DFT results

At the G₀W₀@r2SCAN level, Ta3B2 (No. 127) (start: r²SCAN) shows a G0W0 electron lifetime at 2 eV of 16.7 fs, an electron IMFP at 2 eV (G0W0) of 10.0 nm, a hot-hole lifetime at 2 eV (G0W0) of 9.3 fs, an inelastic scattering length of holes at 2 eV in the G0W0 approximation of 2.8 nm and an electron IMFP at 5 eV (G0W0) of 1.1 nm.
At the r2SCAN level, the (110) surface plane of LaPd (No. 221) shows a work function of 2.6 eV.
According to r2SCAN+rVV10, Li2Ag4PbBr8 (No. 164) has a compression modulus of 34 GPa.
At the Ziman's formula (on r2SCAN's electron-phonon coupling, with PBEsol's spin-orbit correction) level, Ti2AuN (P63/mmc) shows a d ln ρ_e-ph/dT at room temperature (r2SCAN, SOC-corrected where applicable) of 0.414 % per K.
At the r2SCAN, from the optical spectrum level, Li2B (No. 63) shows a conduction-electron plasma energy of 4.34 eV.
According to r2SCAN, ordered CdSe0.25S0.75 (No. 215) has a modulus of rigidity of 16 GPa and a modulus of elasticity in tension of 45 GPa.
In the lab, AlAs (phase not stated) shows an electronic permittivity of 8.16 (printed as refractive index squared). According to r2SCAN, AlAs (P42/mnm) has a r2SCAN-calculated ε_inf of 7.88.
At the optB88-vdW level, SbOCl (antimony oxychloride) (No. 148) shows a calculated band gap of 3.2 eV.
At the r2SCAN+rVV10 level, the (100) surface of KBaHfWO6 (F-43m) shows a surface energy of 1.4 J m⁻².
As measured, HfO2 (phase not stated) has a cohesive energy of 7.815 eV per atom (heats of formation). As measured, HfO2 (tetragonal, P42/nmc) has a density of 10.01 g/cm³ (high-temperature phase). According to r2SCAN, HfO2 (hafnium oxide) (No. 12) has a mass per unit volume of 8.04 g cm⁻³, a signed distance to the hull of all other phases (positive above) of 82 meV atom⁻¹ and a crystal binding energy relative to isolated atoms of 7.73 eV/atom.
According to HSE06+D3, TiGe2N4 (No. 166) has a volume per atom of 11 Å³/atom.
According to r2SCAN+U, CuMgO2 (No. 67) has a magnetic moment of 0.0 μB per atom.
At the Meep, on r2SCAN with the gap of HSE06 level, SnIBr (tin(II) bromide iodide) (No. 62) shows an extinction ratio of the wire grid at 248 nm of 38.5 dB and a wire grid polarizer transmission (248 nm) of 42 %.
According to at 0 K, r2SCAN+rVV10, InGeI3 (No. 161) has a max. clamped EO coefficient r_ij of 70.11 pm/V, a largest product of refractive index cubed and clamped Pockels coefficient of 1492.6 pm/V and a clamped n³r/ε in the optimal direction (ε parallel to the applied field) of 44.36 pm/V.
According to r2SCAN+U, Fe5O8 (Cc) has a calculated min. direct gap of 0.33 eV.
At the Boltzmann equation in r2SCAN level, BaPbHf2Ge3O12 (No. 19) (temperature: 300) shows a mean relative phonon linewidth at room temperature (r2SCAN) of 5.5 % and a wave-like tunneling fraction of the lattice thermal conductivity at room temperature from the Boltzmann transport equation with r2SCAN of 68.44 %.
At the Meep, on r2SCAN level, NiCo3O7 (No. 2) (gap: HSE06, wavelength: 365, period: 100, width: 30, height: 150) shows an extinction ratio of the wire grid at 365 nm of 23.8 dB and a wire grid polarizer transmission (365 nm) of 66 %.
At the r2SCAN, harmonic level, Pr2MgNiO6 (No. 159) shows a maximum phonon frequency (r2SCAN) of 740 cm^-1, a lowest cell-doubling phonon frequency (r2SCAN, negative if imaginary) of 50 cm^-1, an upper bound over lower bound of the lowest forbidden phonon frequency range (DFT-r2SCAN, 1 if there is none) of 1.04, a one-dimensional root-mean-square displacement of nickel at 0 K from r2SCAN of 0.0326 Å, a centroid of the Ni-projected phonon DOS calculated with r2SCAN of 380 cm^-1 and a mean force constant of Ni (r2SCAN) of 609 N/m.
At the r2SCAN+U level, InWO4 (No. 65) (remark: the magnetic order is undecided) shows a maximum local magnetic moment of 0.45 μB, a magnetisation μ_0M of 0.16 T and a magnetic energy difference ΔE = E_other − E_FM (lowest-energy other order) of 0.0 meV per magnetic atom.
According to r2SCAN, ordered Hf0.5Zr0.5N (No. 166) has an ω_log (r2SCAN) of 25.8 meV, a λ_L (clean limit) of 34 nm, a coherence length ξ of the defect-free superconductor calculated with the r2SCAN functional of 52 nm, a spread of SC gap Δ(k) over the FS, r2SCAN of 48 % and a twice the first moment of the Eliashberg function α²F(ω) in r2SCAN of 1161 meV².
At the r2SCAN+rVV10 level, PbPoO3 (Pna21) shows a volume per atom of 17 Å³/atom.
According to r2SCAN+rVV10, the (100) surface plane of NiPdP4 (No. 2) (no spin) has a surface energy of 1.2 J m⁻².
At the r2SCAN level, Cu2MgSnS4 (I-42m) shows a mass per unit volume of 4.01 g cm⁻³, a signed distance to the hull of all other phases (positive above) of 19 meV atom⁻¹ and a crystal binding energy relative to isolated atoms of 3.80 eV/atom.
According to r2SCAN+rVV10, ScTiN2 (No. 166) has a modulus of rigidity of 196 GPa and a modulus of elasticity in tension of 470 GPa.